At the PBEsol + non-self-consistent spin-orbit coupling on rescaled r²SCAN geometries level, a freestanding 1.72 nm (110) film of PtAl in P213 (30 atomic planes thick, aluminum outermost on each side, initially 0.65 Å from the aluminum–platinum plane beneath) shows a density of states at the Fermi level of 0.314 states/(eV atom). At the HSE06 on r²SCAN geometries level, an In atom (neighbours O at 2.09, 2.11, 2.11, 2.14 and 2.22 Å; nearest metal Zn at 3.15 Å; 2.44 Å from the defect) at an O vacancy (charge +1; the missing O was bonded to 2 In, 1 Ga and 1 Zn; nearest metals In at 2.4 Å, In at 2.4 Å, Zn at 2.5 Å, Ga at 2.7 Å and Ga at 3.2 Å) in amorphous In-Ga-Zn oxide (In:Ga:Zn = 2:1:3) (remark: not checked against measurements; a learned potential made the glass; it may ionize in a larger cell; this method's Ga and In couplings were 30 to 70% too small in two measured radicals; the isotropic part lacks core polarization; this form is never the stable one in HSE06) shows a ¹¹⁵In isotropic hyperfine coupling constant of 164 MHz, a ¹¹⁵In A-tensor principal value (smallest by absolute value) of 160 MHz, a ¹¹⁵In HFCC (intermediate-magnitude principal component) of 160 MHz and a principal value of A(¹¹⁵In) with the largest magnitude of 173 MHz. According to ωB97M-V//ωB97X-D3(BJ), the gas-phase dissociative ionization e⁻ + SiHI2 → SiI2 + H⁺ + 2 e⁻ (remark: not checked against measurements) has a minimum energy thermochemically required for the reaction at 0 K of 15.46 eV. At the transition-state theory with Eckart tunneling on r²SCAN-D4//ωB97X-D3(BJ) level, the ligand redistribution TaF5(g) + SiH(CH3)3(g) → TaHF4(g) + SiF(CH3)3(g) (remark: not checked against measurements) shows a log10 of the high-pressure-limit rate constant (cm³ molecule⁻¹ s⁻¹) at 100 °C of -21.3, a log10 of the high-pressure-limit rate constant (cm³ molecule⁻¹ s⁻¹) at 200 °C of -19.9, a log10 of the high-pressure-limit rate constant (cm³ molecule⁻¹ s⁻¹) at 300 °C of -18.9 and a log10 of the high-pressure-limit rate constant (cm³ molecule⁻¹ s⁻¹) at 400 °C of -18.2. According to PBE0-D3(BJ) on r²SCAN+rVV10 geometries, the reaction Si-CH3 + NH3 → Si-NH2 + CH4 of one molecule with one Si-CH3 bond in a-SiC:H (42 at.% H, Si40C44H60) (one site picked for a low TS, d(Si–C) = 1.85 Å, CN(attacked Si) = 4 C, CN(leaving C) = 3 H + 1 Si, angles to the bond at C = 105°, 111°, 116°) (remark: the glass is a bond-switching model) has a theoretical HOMO–LUMO gap at Γ of the initial molecule-free cell of 4.57 eV, a theoretical supercell band gap at Γ with the unreacted molecule nearby of 4.55 eV, a theoretical Γ-point band gap of the cell at the transition state of 4.52 eV and a theoretical zone-center band gap of the reacted supercell of 4.57 eV. According to transition-state theory on HSE06-D3(BJ)//r²SCAN+rVV10, the reaction N-H* + Ti(NMe2)4 → N-Ti(NMe2)3* + HNMe2 (Ti(NMe2)4 = tetrakis(dimethylamido)titanium) at a full inhibitor layer of acetic acid (bound by AcOH + NH2* → C2H3O2* + NH3; 4.3 per nm²), less one molecule per cell, on amorphous Si3N4 with 4.3×10¹⁴ cm⁻² NH2 and 4.3×10¹⁴ cm⁻² NH (1.16 nm² periodic slab, gas held at 10 Pa) (remark: not checked against measurements; from a constrained structure, not a true saddle; its edge-sharing tetrahedra may be unusually reactive; one patch of a glass that a learned potential made; the slab has a lower form; with estimated vibrations) has an Arrhenius activation energy E_a with the adsorbed state as initial state, T = 250 °C of 0.98 eV, a log10 of the first-order rate constant for reaction of the adsorbed species, in s⁻¹, at 250 °C of 1.4, a lg(k_rev/s⁻¹), T = 250 °C of 10.6 and a log10 of the probability of reaction per gas-surface collision at 250 °C of -10.1. At the DD-PBE0 on HSE06 geometries level, a vacancy of In next to a vacancy of O in InGaZnO4 in P2/m (Ga and Zn ordered in rows, charge 0, spin 1/2, on the In site with 6 O at a mean 2.19 Å and the O site with 3 In and 1 Zn at a mean 2.12 Å, about Cs symmetry, nucleus: Ga with 5 O at 1.86 to 2.22 Å, 4.61 Å from the atom with the most spin, mean of 2 alike) shows a C_Q(⁶⁹Ga) of -10.0 MHz and a Voronoi spin population of the atom of 0.000 electrons. According to r2SCAN, an In atom (bonded to 5 O; 3.85 Å from the defect) at interstitial H (charge -1; as a hydroxyl; nearest metals Ga at 2.3 Å, Ga at 2.4 Å, Ga at 2.5 Å, In at 2.5 Å and In at 2.8 Å) in amorphous In-Ga-Zn oxide (In:Ga:Zn = 2:3:1) (remark: such values missed their lab check, which had only other elements; a learned potential made the glass; it may ionize in a larger cell; metals trap two of the electrons, and in HSE06 such forms are almost never as stable as charge +1) has a C_Q (e²qQ/h) of ¹¹⁵In of -180 MHz and an EFG asymmetry parameter η of 0.14. According to CCSD(T)//ωB97X-D3(BJ), the gas-phase ion-pair formation e⁻ + CClBrI → CClI⁺ + Br⁻ + e⁻ (remark: not checked against measurements) has a minimum energy thermochemically required for the reaction at 0 K of 7.61 eV. At the optB88-vdW//r²SCAN+rVV10 level, tricarbonyl(trimethylenemethane)ruthenium adsorbed on a full inhibitor layer of aniline (bound by aniline + OH* → C6H6N* + H2O; 4.2 per nm²), less one molecule per cell, on Cu2O(100) with a bridging OH density of 5.6 nm⁻², as a model of the native oxide on Cu (1.43 nm² surface unit cell) (remark: not checked against measurements) shows a molecular adsorption energy, E(surface + molecule) − E(surface) − E(molecule) of -0.84 eV. At the r²SCAN+rVV10 level, the band of the antisymmetric deformation of CH3 bonded to C (2 modes per cell) at the reacting site before the step Et* + H* → C2H6 (earlier: C2H6 dissociates at a bond to H) on clean Ru(0001) surface (1.0 nm² supercell) (remark: such values missed their lab check in r2SCAN+rVV10) shows an intensity-weighted average harmonic wavenumber of 1466 1/cm and a harmonic frequency with H replaced by D of 1053 1/cm. According to one-shot HSE06 on r²SCAN+rVV10 orbitals and geometries, a freestanding anatase-phase (I41/amd) TiO2 nanosheet with (112) faces and 3 cation layers (pristine surface) (remark: this method missed its lab check; the k-mesh can miss a band edge) has an IP (bulk VBM, average of both sides) of 8.89 eV. According to HISS, V(O) in Si2N2O in Cmc21 (spin magnetic moments of 1 and 0 μB in charge states +1 and 0, respectively) (remark: one charge is never the lowest (negative U)) has a configuration coordinate displacement ΔQ for the +1/0 transition of 3.06 amu^½ Å and a maximum atomic displacement between charge states +1 and 0 of 0.35 Å. According to rev-vdW-DF2, adsorbed SiOC(CH3)(CHC(CH3)(O)) on CoSi(100) with Co/Si termination (remark: this method missed its lab check; some starts fell apart, so it may be short-lived) has a formation energy referenced to gas-phase CH4, H2O, SiH4 and H2 of 3.18 eV. At the ωB97M-V//ωB97X-D3(BJ) level, the gas-phase dissociative electron attachment e⁻ + InMe(OH) → In(OH)⁻ + CH3 (remark: not checked against measurements) shows a minimum energy thermochemically required for the reaction at 0 K of 0.63 eV. According to PBEsol (partly with r²SCAN force constants) + T-matrix and Boltzmann transport, As on O's site in beta-Ga2O3 in C2/m (threefold (two tetrahedral Ga neighbors) O site, charge -1, As relaxed off the site, no free-carrier scattering, averaged over directions) (remark: the same calculation in r2SCAN missed its lab check on dopants that give free carriers; the defect's scattering is probably a little low) has a defect concentration giving Δκ_L/κ_L,0 = −10% at 300 K of 2.8e+19 per cm³ and a defect concentration giving Δκ_L/κ_L,0 = −50% at 300 K of 4.5e+20 per cm³.